DFT results

Si(001) with an overlayer of SiO₂ (model 2), regular Si-Si bond with added H (charge -1; 1.6 Å into the Si from the interface; nearest its centre are Si at 1.0 Å, H at 1.2 Å and Si at 1.6 Å) in a stack by PBEsol on HSE06 geometries (remark: atoms' shifts narrowly missed their lab check; one small model of the interface) => change in initial-state O 1s binding energy caused by the defect at one atom 3.1 Å from its centre -0.38 eV, change in initial-state Si 2p binding energy caused by the defect at one atom 3.2 Å from its centre -0.43 eV, defect-induced Si 2p core-level binding energy shift (initial-state approximation, mean of 2 atoms at 3.3 Å from the defect centre) -0.38 eV, change in initial-state Si 2p binding energy caused by the defect at one atom 3.4 Å from its centre -0.40 eV, change in initial-state Si 2p binding energy caused by the defect at one atom 3.8 Å from its centre -0.56 eV, change in initial-state O 1s binding energy caused by the defect at one atom 4.0 Å from its centre -0.29 eV
SiO₂ on the polar planes of SiC (4H polytype), Si dangling bond (backed by three O) (charge 0; spin moment 1 μB; 4.6 Å into the amorphous SiO2 from the interface at the Si face (0001) of 4H-SiC; nearest its centre are Si at 0.0 Å, O at 1.6 Å and O at 1.6 Å) in a stack by PBEsol on HSE06 geometries (remark: atoms' shifts narrowly missed their lab check; one small model of the interface) => change in initial-state O 1s binding energy caused by the defect at one atom 4.0 Å from its centre 0.00 eV
amorphous HfO2 on amorphous InGaZnO4, O vacancy (charge +2; 6.5 Å into the amorphous InGaZnO4 from the interface; nearest its centre are Zn at 2.4 Å, In at 2.6 Å and Ga at 2.7 Å) in a stack by PBEsol on HSE06 geometries (remark: atoms' shifts narrowly missed their lab check; one small model of the interface) => defect-induced O 1s core-level binding energy shift (initial-state approximation, single atom at 3.6 Å from the defect centre, higher-valued of 2 groups there) 0.42 eV, change in initial-state Zn 2p binding energy caused by the defect at one atom 3.7 Å from its centre 0.40 eV, change in initial-state O 1s binding energy caused by the defect at one atom 3.7 Å from its centre 0.24 eV, change in initial-state Ga 2p binding energy caused by the defect at one atom 3.8 Å from its centre 0.13 eV
Al₂O₃-on-Al₀.₂₅Ga₀.₇₅N heterostructure with (0001) substrate orientation, N vacancy (charge +1; 1.5 Å into the Al0.25Ga0.75N from the interface at the Ga face (0001) of Al0.25Ga0.75N; nearest its centre are O at 0.1 Å, Al at 1.9 Å and Ga at 2.0 Å) in a stack by PBEsol on HSE06 geometries (remark: atoms' shifts narrowly missed their lab check; one small model of the interface; the glass has partly ordered; includes a wider rearrangement of the stack; atoms move off their sites) => change in initial-state O 1s binding energy caused by the defect at one atom 0.1 Å from its centre 1.10 eV, change in initial-state Al 2p binding energy caused by the defect at one atom 1.9 Å from its centre 0.51 eV, defect-induced Ga 2p XPS binding energy shift in the initial-state approximation for the one atom of the lower-valued of 2 types located 2.0 Å from the center of the defect 0.35 eV, defect-induced Ga 2p core-level binding energy shift (initial-state approximation, single atom at 2.0 Å from the defect centre, higher-valued of 2 groups there) 0.42 eV, change in initial-state Ga 2p binding energy caused by the defect at one atom 2.3 Å from its centre 0.13 eV, change in initial-state O 1s binding energy caused by the defect at one atom 2.9 Å from its centre 0.30 eV
amorphous Al₂O₃/amorphous InGaZn₄O₇ heterostructure, O vacancy with 2 N in place of 2 O beside it (charge +3; spin moment 1 μB; 1.3 Å into the amorphous Al2O3 from the interface; nearest its centre are Al at 1.2 Å, N at 1.6 Å and N at 1.9 Å) in a stack by PBEsol on HSE06 geometries (remark: atoms' shifts narrowly missed their lab check; one small model of the interface; includes a wider rearrangement of the stack; atoms move off their sites) => change in initial-state O 1s binding energy caused by the defect at one atom 4.4 Å from its centre 0.72 eV
amorphous Al₂O₃/amorphous InGaZnO₄ heterostructure, O vacancy with added N (charge -1; 2.6 Å into the amorphous Al2O3 from the interface; nearest its centre are N at 0.0 Å, Al at 1.8 Å and Al at 1.9 Å) in a stack by PBEsol on HSE06 geometries (remark: atoms' shifts narrowly missed their lab check; one small model of the interface; includes a wider rearrangement of the stack) => defect-induced O 1s core-level binding energy shift (initial-state approximation, single atom at 3.2 Å from the defect centre, higher-valued of 2 groups there) 0.43 eV, change in initial-state Al 2p binding energy caused by the defect at one atom 3.2 Å from its centre -0.23 eV, change in initial-state O 1s binding energy caused by the defect at one atom 3.7 Å from its centre 0.24 eV
orthorhombic HfO2(100) on amorphous SiO2, interstitial O (charge 0; 1.3 Å into the amorphous SiO2 from the interface; nearest its centre are O at 0.0 Å, O at 1.4 Å and Si at 1.7 Å) in a stack by PBEsol on HSE06 geometries (remark: atoms' shifts narrowly missed their lab check; one small model of the interface) => change in initial-state O 1s binding energy caused by the defect at one atom 1.4 Å from its centre 1.60 eV, change in initial-state Si 2p binding energy caused by the defect at one atom 1.7 Å from its centre -0.21 eV, defect-induced O 1s XPS binding energy shift in the initial-state approximation for the one atom of the lower-valued of 2 types located 2.6 Å from the center of the defect -0.08 eV, defect-induced O 1s core-level binding energy shift (initial-state approximation, single atom at 2.6 Å from the defect centre, higher-valued of 2 groups there) 0.11 eV, change in initial-state O 1s binding energy caused by the defect at one atom 2.7 Å from its centre -0.02 eV, change in initial-state Hf 4f binding energy caused by the defect at one atom 3.0 Å from its centre -0.18 eV
TiN(001)–amorphous HfO₂–TiN(001) junction with O added at an areal density of 5.2 nm⁻², O vacancy (2.1 Å into the amorphous HfO2 from the electrode's outer plane; nearest its centre are O at 0.8 Å, Hf at 2.1 Å and Ti at 2.3 Å) in a stack by PBEsol on r2SCAN geometries (remark: atoms' shifts narrowly missed their lab check; one small model of the interface; the stack has a lower, rebuilt form; includes a wider rearrangement of the stack; atoms move off their sites) => change in initial-state O 1s binding energy caused by the defect at one atom 2.8 Å from its centre 0.04 eV, change in initial-state O 1s binding energy caused by the defect at one atom 2.9 Å from its centre 0.04 eV, change in initial-state N 1s binding energy caused by the defect at one atom 3.0 Å from its centre 0.13 eV, change in initial-state N 1s binding energy caused by the defect at one atom 3.2 Å from its centre 0.09 eV, change in initial-state O 1s binding energy caused by the defect at one atom 3.3 Å from its centre 0.18 eV, change in initial-state N 1s binding energy caused by the defect at one atom 3.3 Å from its centre 0.09 eV
TiN(111)/orthorhombic Hf₀.₅Zr₀.₅O₂/TiN(111) stack with 5.6 additional O atoms per nm², Al on Ti's site (in the electrode's outer plane that the polarization points towards; nearest its centre are Al at 0.0 Å, O at 1.9 Å and O at 1.9 Å) in a stack by PBEsol on r2SCAN geometries (remark: atoms' shifts narrowly missed their lab check; one small model of the interface; the oxide has a head-to-head domain wall) => defect-induced O 1s XPS binding energy shift in the initial-state approximation for the one atom of the lower-valued of 2 types located 1.9 Å from the center of the defect -0.12 eV, defect-induced O 1s core-level binding energy shift (initial-state approximation, single atom at 1.9 Å from the defect centre, higher-valued of 2 groups there) -0.05 eV, defect-induced initial-state N 1s binding-energy shift averaged over 2 atoms 2.0 Å from the defect center (lower-valued of 2 site types at that distance) -0.29 eV, defect-induced N 1s core-level binding energy shift (initial-state approximation, single atom at 2.0 Å from the defect centre, higher-valued of 2 groups there) -0.24 eV, change in initial-state O 1s binding energy caused by the defect at one atom 2.1 Å from its centre -0.06 eV, defect-induced Ti 2p XPS binding energy shift in the initial-state approximation for the one atom of the lower-valued of 2 types located 3.0 Å from the center of the defect -0.03 eV
amorphous Al2O3 on amorphous SiO2, interstitial H (charge +1; 1.9 Å into the amorphous SiO2 from the interface; nearest its centre are H at 0.0 Å, O at 1.0 Å and O at 2.2 Å) in a stack by PBEsol on HSE06 geometries (remark: atoms' shifts narrowly missed their lab check; one small model of the interface) => defect-induced O 1s XPS binding energy shift in the initial-state approximation for the one atom of the lower-valued of 2 types located 3.5 Å from the center of the defect 0.67 eV, defect-induced ΔE_B(O 1s) (initial state, averaged over 2 atoms 3.5 Å from the defect center, higher of 2 distinct values there) 0.76 eV, change in initial-state Si 2p binding energy caused by the defect at one atom 3.6 Å from its centre 0.64 eV
SiO₂-capped Si₀.₇₅Ge₀.₂₅(001) pseudomorphically strained to silicon, Ge vacancy (charge 0; 0.5 Å into the Si0.75Ge0.25 from the interface; nearest its centre are O at 1.5 Å, Si at 2.2 Å and Ge at 2.4 Å) in a stack by PBEsol on HSE06 geometries (remark: atoms' shifts narrowly missed their lab check; one small model of the interface; the alloy is an ordered stand-in; atoms move off their sites) => change in initial-state O 1s binding energy caused by the defect at one atom 3.8 Å from its centre 0.07 eV, change in initial-state O 1s binding energy caused by the defect at one atom 3.9 Å from its centre 0.07 eV, defect-induced Si 2p XPS binding energy shift in the initial-state approximation for the one atom of the lower-valued of 2 types located 3.9 Å from the center of the defect -0.06 eV, defect-induced Si 2p core-level binding energy shift (initial-state approximation, single atom at 3.9 Å from the defect centre, higher-valued of 2 groups there) 0.01 eV, change in initial-state O 1s binding energy caused by the defect at one atom 4.0 Å from its centre -0.12 eV
SiO₂-capped Si₀.₅Ge₀.₅(001) pseudomorphically strained to silicon, interstitial H (charge +1; 4.8 Å into the amorphous SiO2 from the interface; nearest its centre are H at 0.0 Å, O at 1.0 Å and O at 1.4 Å) in a stack by PBEsol on HSE06 geometries (remark: atoms' shifts narrowly missed their lab check; one small model of the interface; the alloy is an ordered stand-in) => change in initial-state O 1s binding energy caused by the defect at one atom 1.0 Å from its centre 2.94 eV, change in initial-state O 1s binding energy caused by the defect at one atom 1.4 Å from its centre 1.86 eV, change in initial-state Si 2p binding energy caused by the defect at one atom 2.3 Å from its centre 1.44 eV, change in initial-state O 1s binding energy caused by the defect at one atom 2.4 Å from its centre 1.28 eV, defect-induced Si 2p XPS binding energy shift in the initial-state approximation for the one atom of the lower-valued of 2 types located 2.4 Å from the center of the defect 1.24 eV, defect-induced Si 2p core-level binding energy shift (initial-state approximation, single atom at 2.4 Å from the defect centre, higher-valued of 2 groups there) 1.37 eV
(100)-oriented orthorhombic Hf₀.₅Zr₀.₅O₂ on amorphous SiO₂, O vacancy (charge +2; 0.4 Å into the orthorhombic Hf0.5Zr0.5O2 from the interface; nearest its centre are O at 1.6 Å, Hf at 2.2 Å and Zr at 2.3 Å) in a stack by PBEsol on HSE06 geometries (remark: atoms' shifts narrowly missed their lab check; one small model of the interface; the alloy is an ordered stand-in; atoms move off their sites) => defect-induced O 1s core-level binding energy shift (initial-state approximation, single atom at 2.9 Å from the defect centre, higher-valued of 2 groups there) 0.60 eV, change in initial-state O 1s binding energy caused by the defect at one atom 3.0 Å from its centre 0.46 eV, defect-induced O 1s core-level binding energy shift (initial-state approximation, mean of 2 atoms at 3.1 Å from the defect centre) 0.49 eV, change in initial-state Si 2p binding energy caused by the defect at one atom 3.2 Å from its centre 0.58 eV, change in initial-state Si 2p binding energy caused by the defect at one atom 3.3 Å from its centre 0.61 eV, change in initial-state O 1s binding energy caused by the defect at one atom 3.5 Å from its centre 0.25 eV
HfO₂/SiO₂/(001) Si heterostructure, O vacancy (charge 0; 0.9 Å into the amorphous SiO2 from the Si/SiO2 interface at the channel's lower face; nearest its centre are Si at 1.3 Å, Si at 1.4 Å and O at 2.3 Å) in a stack by PBEsol on HSE06 geometries (remark: atoms' shifts narrowly missed their lab check; one small model of the interface) => change in initial-state O 1s binding energy caused by the defect at one atom 4.0 Å from its centre -0.01 eV, defect-induced Si 2p core-level binding energy shift (initial-state approximation, mean of 2 atoms at 4.1 Å from the defect centre) -0.08 eV
amorphous Al₂O₃/amorphous InGa₃Zn₂O₈ heterostructure, O vacancy (charge +2; 5.2 Å into the amorphous Al2O3 from the interface; nearest its centre are Al at 2.2 Å, Al at 2.2 Å and O at 2.3 Å) in a stack by PBEsol on HSE06 geometries (remark: atoms' shifts narrowly missed their lab check; one small model of the interface) => initial-state ΔBE(O 1s) due to the defect (single atom, 3rd highest ΔBE of 3 site types 2.6 Å from defect center) -0.18 eV, change in O 1s binding energy on introducing the defect (initial-state model, single-atom value, 2nd highest among 3 kinds of site 2.6 Å from the defect centre) 0.70 eV, initial-state O 1s core-level shift (CLS) in binding energy due to the defect for a single atom at 2.6 Å from its centre (highest in value of 3 inequivalent sites there) 1.01 eV, change in initial-state Al 2p binding energy caused by the defect at one atom 2.7 Å from its centre 0.70 eV, change in initial-state O 1s binding energy caused by the defect at one atom 2.8 Å from its centre 0.82 eV, change in initial-state O 1s binding energy caused by the defect at one atom 3.0 Å from its centre 0.66 eV
amorphous Al₂O₃ on (2̄01) β-Ga₂O₃, O vacancy (charge +2; 5.4 Å into the amorphous Al2O3 from the interface; nearest its centre are Al at 2.5 Å, O at 2.6 Å and O at 2.6 Å) in a stack by PBEsol on HSE06 geometries (remark: atoms' shifts narrowly missed their lab check; one small model of the interface; the glass has partly ordered; includes a wider rearrangement of the stack; atoms move off their sites) => change in initial-state O 1s binding energy caused by the defect at one atom 3.0 Å from its centre 0.93 eV, change in initial-state O 1s binding energy caused by the defect at one atom 3.1 Å from its centre -0.45 eV, initial-state ΔBE(O 1s) due to the defect (single atom, 3rd highest ΔBE of 3 site types 3.2 Å from defect center) 0.16 eV, change in O 1s binding energy on introducing the defect (initial-state model, single-atom value, 2nd highest among 3 kinds of site 3.2 Å from the defect centre) 0.24 eV, initial-state O 1s core-level shift (CLS) in binding energy due to the defect for a single atom at 3.2 Å from its centre (highest in value of 3 inequivalent sites there) 0.46 eV, change in initial-state Al 2p binding energy caused by the defect at one atom 3.2 Å from its centre 0.20 eV